Computed values

rock-salt aluminum nitride, (001) surface, film 8.1 angstroms in thickness by PBEsol+D3 (remark: doubtful: it includes the strain energy of another functional's geometry) → specific surface energy 2.0 J m⁻²